DFT (r2SCAN) run on YZn3 [Pmmn] finished: nearest-neighbour spacing d(Zn–Zn) = 2.60 Å, dNN(Y–Zn) = 3.06 Å
r²SCAN+U run on Cu2VO3(AsO4) [Cm] finished: convex hull distance ΔE_hull = 9 meV/atom, density ρ = 4.44 g/cm3
DFT (r2SCAN) run on Sr₂NiN₂ [I4/mmm] finished: DOS effective mass md* of the conduction band = 8.7 mₑ, Nc at 300 K = 6.4e+20 cm^-3, energy offset of the next same-spin conduction band = 0.16 eV, hole mass = 5.8 mₑ, effective hole mass for density of states calculations = 7.7 mₑ, effective density of states for holes at T = 300 K = 5.3e+20 cm^-3
r²SCAN shifted to the HSE06 gap run on Rb₃Tl₃PtO₈ [R3̄m] finished: theoretical energy difference ΔE (absorption onset minus band gap) = 0.66 eV, photon energy hν at the 10 per micron onset of direct absorption = 3.24 eV, direct absorption coefficient at 589 nm = 0.00 per μm, η_max of an ideal 0.5 μm thick solar cell (direct transitions only) = 6.9 %
DFT (r2SCAN) run on GaP₃O₉ [P2₁/c] finished: oxygen 2p occupation number per atom = 5.0, barycentre of the filled part of the O 2p band referenced to the valence band edge Ev = -2.72 eV
r²SCAN+U+rVV10 run on CrBr₂ [C2/m] finished: theoretical min. direct gap = 1.64 eV
DFT (r2SCAN) run on RbMgInO₃ [Cmcm] finished: dNN(Mg–O) = 1.94 Å, dNN(In–O) = 2.03 Å, dNN(Rb–O) = 2.85 Å
DFT (r2SCAN) run on CsVO₂(SeO₃) [P2₁] finished: effective mass of electrons = 21.00 mₑ
r²SCAN+rVV10 run on Eu₃US₆ [R3̄] finished: average QTAIM charge of Eu = 1.68 e, average QTAIM charge of U = 2.18 e, average QTAIM charge of S = -1.20 e
DFT (r2SCAN) run on Ba₅Sb [C2/m] finished: E_form = -0.47 eV per atom
DFT (r2SCAN) run on AgPdAs2O7 [C2] finished: mean Bader basin volume V_Bader of Ag = 17.1 Å³, mean Bader basin volume V_Bader of Pd = 13.1 Å³, mean Bader basin volume V_Bader of As = 8.0 Å³, mean Bader basin volume V_Bader of O = 13.7 Å³
DFT (r2SCAN) run on Zr₅Ru₄Rh [P4/mmm] finished: CIE L* = 75, CIE a* = 3, b* coordinate in CIELAB colour space = 2, chroma C* = 3
DFT (r2SCAN) run on La₆InBi [P4/mmm] finished: La spin moment magnitude (with SOC) = 0.25 μB, total spin mag. moment incl. SO coupling = 2.33 μB per formula unit
r²SCAN+rVV10 run on C₁₄H₁₂CoN₂O₁₀ [P1̄] finished: carbon 2p occupation number per atom = 2.3, barycentre of the filled part of the C 2p band referenced to the valence band edge Ev = -6.42 eV, oxygen 2p occupation number per atom = 4.7, barycentre of the filled part of the O 2p band referenced to the valence band edge Ev = -5.14 eV
DFT (r2SCAN) run on La₄NiSi₃ [Pmm2] finished: electric field gradient Vzz at Ni = -4.95 ×10²¹ V/m², EFG asymmetry parameter η at the Ni site = 0.48, Ni quadrupolar coupling constant CQ (absolute value) = 19.4 MHz, position of the highest-frequency peak in the nickel NQR spectrum = 10.1 MHz
DFT (r2SCAN) run on Ag2O(SeO4) [Pnnm] finished: maximum local spin magnetic moment μ_spin within a sphere = 0.20 μB